At the r²SCAN+rVV10 level, monoclinic Sn$_2$Ag$_5$Se$_7$ (C2, monoclinic) shows an average QTAIM atomic volume of Ag of 23.3 Å3, an average QTAIM atomic volume of Sn of 21.9 Å3 and an average QTAIM atomic volume of Se of 30.9 Å3.
According to r2SCAN meta-GGA, Sr2Ni2ZrS5 (C2/m) has an elastic stiffness constant C$_{11}$ of 95.0 GPa, an elastic stiffness constant C$_{12}$ of 49.1 GPa, an elastic stiffness constant C$_{13}$ of 45.6 GPa, an elastic stiffness constant C$_{22}$ of 122 GPa, an elastic stiffness constant C$_{23}$ of 30.1 GPa and an elastic stiffness constant C$_{33}$ of 104 GPa.
At the r2SCAN meta-GGA level, orthorhombic Rh$_2$Ca$_3$P$_2$ (Pbcm, orthorhombic) shows a formation energy per atom of -1.10 eV per atom.
At the HSE06 hybrid DFT level, Na2Cu4S3 (C2/m) shows a theoretical minimum direct band gap of 0.78 eV, a theoretical E$_{gap}$ with SO coupling of 0.77 eV and a theoretical direct gap E$_g$,dir with spin-orbit coupling included of 0.77 eV.
According to r2SCAN meta-GGA, tetragonal AuPt$_2$Sr$_5$ (I4/mcm, tetragonal) has an average QTAIM atomic volume of Sr of 23.4 Å3, an average QTAIM atomic volume of Pt of 38.6 Å3 and an average QTAIM atomic volume of Au of 54.7 Å3.
According to HSE06 hybrid DFT, trigonal PuLa$_2$S$_3$ (P$\bar{3}$m1, trigonal) has a theoretical band gap E$_g$ of 0.00 eV.
According to r2SCAN meta-GGA, Sn-119 Moessbauer spectrometry of triclinic Sn$_2$PuTlBr$_8$ (P$\bar{1}$, triclinic) has a Sn Mössbauer shift δ (w.r.t. CaSnO$_3$ or SnO$_2$) of 3.98 mm/s, a QS(Sn) of 0.93 mm/s, an electric field gradient V$_{zz}$ at Sn of -11.2 ×10²¹ V/m² and an EFG asymmetry (Sn) of 0.18.
According to r2SCAN meta-GGA, tetragonal Al$_4$Pd$_3$Sr$_2$Ge (P$\bar{4}$m2, tetragonal) has a shortest Pd–Al distance of 2.54 Å, a shortest Al–Ge distance of 2.60 Å and a shortest Sr–Al distance of 3.33 Å.